At the LDA level, PtZnAg7 (Imm2, No. 44) (remark: doubtful: it includes the strain energy of another functional's geometry) shows an alloy formation enthalpy from the I4/mmm parent compounds PtZn8 and PtAg8 of -19.16 meV per atom.
At the r2SCAN+D3(BJ)+SOC level, PtZn4Ag4 (Cm, No. 8) (remark: doubtful: it includes the strain energy of another functional's geometry) shows an alloy formation enthalpy from the I4/mmm parent compounds PtZn8 and PtAg8 of -28.98 meV per atom.